Computed values

* WSSe, two-dimensional structure, bilayer, one layer rotated by 180°, S directly above W: HSE06 (remark: doubtful) CBM depth below vacuum 3.2 eV
* tungsten ditelluride, two-dimensional structure: HSE06@PBE CBM depth below vacuum 3.2 eV
* Bi2SeTe2, sheet, two layers, parallel, Te over Bi: PBE+D3 CBM depth below vacuum 4.5 eV
* tin disulfide, two-dimensional structure, bilayer, 0° twist, S over deeper-lying S: LDA CBM depth below vacuum 5.5 eV
* InGaTe2, sheet: vdW-DF-cx (remark: doubtful) CBM depth below vacuum 3.8 eV
* indium monosulfide, two-dimensional structure, 2L, parallel, top-layer S over bottom-layer In: PBE+D3(BJ) CBM depth below vacuum 4.7 eV
* gallium selenide, two-dimensional structure: LDA CBM depth below vacuum 4.2 eV
* platinum dioxide, two-dimensional structure, parallel-stacked bilayer, O on top of O: LDA CBM depth below vacuum 5.4 eV